DFT results

formula & symmetry & method & result \\
\hline
MgFe2I8 & C2/m & r2SCAN+U+rVV10 & magnetic moment 0.00 μB/atom \\
CsV3F9 & P6/mmm & r2SCAN+U & site moments (V) 1.79 μB \\
TlKTe & Pnma & r2SCAN+rVV10 & field gradient Vzz (Te) -7.35 ×10²¹ V/m²; field gradient's asymmetry (Te) 0.45 \\
TlCl$_{2}$ & I4$_{1}$/a & r2SCAN & r2SCAN gap without the coupling 2.28 eV \\